Simulation summary

With DFT (r2SCAN), we obtain for TiPN3 in C2/c a volume of 10 Å³/atom. With DFT (r2SCAN), we obtain for the cesium copper oxide Cs2CuO2 in Ibam a largest atomic moment of 0.58 μB, a magnetisation of 0.00 T and a lead of parallel spins over the best other order of -6 meV per magnetic atom. With DFT (r2SCAN), we obtain for scheelite-type rubidium perrhenate a density of 4.95 g/cm³, an energy above competing phases of -184 meV/atom and a cohesive energy of 5.33 eV/atom. Measurements on it find a density of 4.99 g/cm³ (H0_4). With DFT-PBEsol, we obtain for the Mg-Ni-Cu compound MgNi4Cu in F-43m a formation energy of 0.0 eV/atom. With DFT (r2SCAN), we obtain for Ru8B7P in C2 a volume of 10 Å³/atom. With r²SCAN+U, we obtain for Bi2ZnFeO6 in Pm a largest atomic moment of 3.35 μB, a magnetisation of 0.00 T and a lead of parallel spins over the best other order of -15 meV per magnetic atom. With r²SCAN+rVV10, we obtain for the osmium bismuth bromide OsBi4Br2 in C2/m a formation energy of -0.2 eV/atom. With PBE+D3, we obtain for (S2Cl3)2(SO4) in C2 a density of 2.10 g/cm³. Calculations on CsNdNb2O7 in P4/mmm with hybrid DFT (HSE06) (remark: 4f levels left out) yield a computed least direct gap of 3.33 eV. With r²SCAN+rVV10, we obtain for K2Be3O3S in P321 a volume of 19 Å³/atom. With HSEsol, we obtain for the potassium lithium magnesium telluride KLiMgTe2 in I-4m2 a computed least direct gap of 3.16 eV, a density of 3.58 g/cm³ and an energy above competing phases of -19 meV/atom. With DFT (r2SCAN), we obtain for the hafnium cobalt hydride HfCoH6 in C2/m a largest atomic moment of 0.93 μB, a magnetisation of 0.00 T and a lead of parallel spins over the best other order of -24 meV per magnetic atom. With hybrid DFT (HSE06), we obtain for AgAlSiTe4 in I-4 a magnetic moment of 0.0 μB/atom. Calculations on Tl7Fe2F11 in Imm2 with r²SCAN+U yield a magnetic moment of 0.0 μB/atom. Calculations on AgFeCr4S8 in F-43m with DFT (r2SCAN) yield a computed band gap of 0.4 eV. Calculations on V2CoB2 in P4/mbm with DFT (r2SCAN) yield a formation energy of -0.7 eV/atom. Calculations on the rubidium manganese oxide RbMnO2 in I-42d with DFT-PBE yield a magnetic moment of 0.0 μB/atom. Calculations on ThIBr in R3m with r²SCAN+D4 yield a density of 7.08 g/cm³ and an energy above competing phases of 18 meV/atom. Calculations on ZnCo3O4 in P63mc with r²SCAN+U yield a formation energy of -1.3 eV/atom. With DFT (r2SCAN), we obtain for the potassium aluminum silicide KAlSi in P-3m1 a shear modulus of 6 GPa and a Young's modulus of 16 GPa. With hybrid DFT (HSE06), we obtain for molybdenum(III) fluoride in Pnma a computed band gap of 4.0 eV. With r²SCAN+rVV10, we obtain for Ag4(AsO4)Cl in P2_1 a volume of 15 Å³/atom. With hybrid DFT (HSE06), we obtain for the rubidium potassium calcium phosphide RbKCa2P2 in P4/nmm a computed least direct gap of 2.63 eV. With r²SCAN+rVV10, we obtain for RbRuCl6 in R-3 a largest atomic moment of 1.73 μB, a magnetisation of 0.00 T and a lead of parallel spins over the best other order of -34 meV per magnetic atom.